InCuNiTi (space group F-43m, no. 216), (110) slab, InCuNiTi-terminated, with InCuNiTi beneath by DFT (r2SCAN) => displacement of surface titanium atoms away from the middle of the slab -0.06 Å, displacement of surface nickel atoms away from the middle of the slab -0.20 Å, displacement of surface copper atoms away from the middle of the slab -0.04 Å, displacement of surface indium atoms away from the middle of the slab 0.17 Å
sudburyite (PdSb), (10-10) slab, Sb-terminated, with 2 Pd beneath by DFT (r2SCAN) => displacement of surface antimony atoms away from the middle of the slab -0.15 Å
L12 MgAg3 (space group Pm-3m), (110) surface, ending in half a plane of Ag over MgAg by DFT (r2SCAN) => displacement of surface silver atoms away from the middle of the slab -0.22 Å
RhMg5Y (space group Cmcm, no. 63), (001) slab, terminated by half a layer of Mg, with Mg and Mg beneath by DFT (r2SCAN) => displacement of surface magnesium atoms away from the middle of the slab -0.25 Å
Cu2CaP2 (space group I4/mmm, no. 139), (103) slab, Cu-terminated, with P beneath by DFT (r2SCAN) => displacement of surface copper atoms away from the middle of the slab -0.42 Å
marcasite-type RuAs2 (space group Pnnm), (110) surface, ending in As over As and 2 Ru by DFT (r2SCAN) => displacement of surface arsenic atoms away from the middle of the slab -0.53 Å
PtBaP (space group P213, no. 198), (100) slab, P-terminated, with BaPt beneath by DFT (r2SCAN) => displacement of surface phosphorus atoms away from the middle of the slab -0.05 Å
Rh14Sr5B10 (space group Fmmm, no. 69), (115) slab, Sr-terminated, with 3 B beneath by DFT (r2SCAN) => displacement of surface strontium atoms away from the middle of the slab 0.20 Å
Y3GaO (space group Cmcm), (130) surface, ending in Ga over Y by DFT (r2SCAN) => displacement of surface gallium atoms away from the middle of the slab -0.14 Å
InBF4 (space group Pnma, no. 62), (100) slab, terminated by F (out of BF), with B (out of BF) and 2 F beneath by DFT (r2SCAN) => displacement of surface fluorine atoms away from the middle of the slab -0.49 Å
RhMg2Sc (space group I4/mmm, no. 139), (101) slab, terminated by half a layer of Mg, with Sc beneath by DFT (r2SCAN) => displacement of surface magnesium atoms away from the middle of the slab -0.02 Å
marcasite-type RuP2 (space group Pnnm, no. 58), (101) slab, P-terminated, with Ru beneath by DFT (r2SCAN) => displacement of surface phosphorus atoms away from the middle of the slab -0.12 Å
AuTe2Cl (space group Cmcm, no. 63), (021) slab, Cl-terminated, with Te beneath by r2SCAN+rVV10 => displacement of surface chlorine atoms away from the middle of the slab -0.29 Å
ordered PbZr0.75Ti0.25O3 (space group I4mm, no. 107), (100) slab, terminated by half a layer of Pb4O4, with Zr3TiO8 beneath by DFT (r2SCAN) => displacement of surface lead atoms away from the middle of the slab -0.04 Å, displacement of surface oxygen atoms away from the middle of the slab -0.10 Å
KTe3O6F (space group R-3, no. 148), (0001) slab, K-terminated, with 3 O beneath by DFT (r2SCAN) => displacement of surface potassium atoms away from the middle of the slab -0.29 Å
Nb2Zr2C3 (space group C2/m, no. 12), (20-1) slab, Zr-terminated, with C beneath by DFT (r2SCAN) => displacement of surface zirconium atoms away from the middle of the slab -0.19 Å
AgPtMg4La2 (space group Amm2, no. 38), (010) slab, AgPtMg4La2-terminated, with AgPtMg4La2 beneath by DFT (r2SCAN) => displacement of surface silver atoms away from the middle of the slab 0.02 Å, displacement of surface lanthanum atoms away from the middle of the slab -0.13 Å, displacement of surface platinum atoms away from the middle of the slab -0.37 Å
cubic perovskite KMnF3 (space group Pm-3m), (110) surface, ending in half a plane of F over KMnF by r2SCAN+U => displacement of surface fluorine atoms away from the middle of the slab -0.48 Å
RhNb (space group Pmma, no. 51), (100) slab, RhNb-terminated, with RhNb beneath by DFT (r2SCAN) => displacement of surface niobium atoms away from the middle of the slab 0.12 Å, displacement of surface rhodium atoms away from the middle of the slab -0.16 Å
Ba2TiSe4 (space group P21/m), (010) surface, ending in Se over Ba2TiSe2 by r2SCAN+rVV10 => displacement of surface selenium atoms away from the middle of the slab -0.08 Å
La5Si2Bi2 (space group Cmce, no. 64), (001) slab, terminated by 2 La, with Si beneath by r2SCAN+rVV10 => displacement of surface lanthanum atoms away from the middle of the slab -0.25 Å
PaCl4 (space group I41/amd, no. 141), (100) slab, Cl-terminated, with PaCl2 beneath by r2SCAN+rVV10 => displacement of surface chlorine atoms away from the middle of the slab -0.22 Å
Ba3SrF8 (space group I4/mmm), (102) surface, ending in Ba3SrF8 over Ba3SrF8 by DFT (r2SCAN) => displacement of surface fluorine atoms away from the middle of the slab -0.06 Å, displacement of surface strontium atoms away from the middle of the slab -0.27 Å, displacement of surface barium atoms away from the middle of the slab -0.10 Å
AlInZn3O6 (space group R3m, no. 160), (11-20) slab, AlInZn3O6-terminated, with AlInZn3O6 beneath by DFT (r2SCAN) => displacement of surface zinc atoms away from the middle of the slab -0.23 Å, displacement of surface indium atoms away from the middle of the slab -0.04 Å, displacement of surface aluminum atoms away from the middle of the slab -0.25 Å
SnAu (space group P21/m, no. 11), (110) slab, SnAu-terminated, with SnAu beneath by DFT (r2SCAN) => displacement of surface tin atoms away from the middle of the slab -0.06 Å, displacement of surface gold atoms away from the middle of the slab -0.06 Å
hexagonal NdPO4, (11-20) slab, terminated by half a layer of O, with half a layer of O, half a layer of Nd2P2, half a layer of O, 2 O, half a layer of O and NdP beneath by DFT (r2SCAN) => displacement of surface oxygen atoms away from the middle of the slab -0.09 Å
V3CaO7 (space group Pnma, no. 62), (201) slab, terminated by O (out of VO), with O, CaO2, CaVO2, V (out of VO) and 2 O beneath by r2SCAN+U => displacement of surface oxygen atoms away from the middle of the slab -0.17 Å
Sn2La (space group Cmmm, no. 65), (001) slab, terminated by half a layer of La2Sn, with 3 Sn beneath by DFT (r2SCAN) => displacement of surface lanthanum atoms away from the middle of the slab -0.22 Å, displacement of surface tin atoms away from the middle of the slab -0.09 Å
TiBa2Si2O8 (space group P4bm, no. 100), (100) slab, O-terminated, with Ba beneath by DFT (r2SCAN) => displacement of surface oxygen atoms away from the middle of the slab -0.12 Å
hexagonal BiNa3 (space group P63/mmc, no. 194), (10-10) slab, terminated by half a layer of Na, with Na2Bi beneath by r2SCAN+rVV10 => displacement of surface sodium atoms away from the middle of the slab -0.07 Å
Ti2KH2F11 (space group P-1, no. 2), (110) slab, terminated by F (out of 3 F), with H, F, 2 F (out of 3 F) and K beneath by DFT (r2SCAN) => displacement of surface fluorine atoms away from the middle of the slab 0.00 Å
InGdBa3S6 (space group R-3c, no. 167), (05-54) slab, S-terminated, with S and S beneath by r2SCAN+rVV10 => displacement of surface sulfur atoms away from the middle of the slab -0.04 Å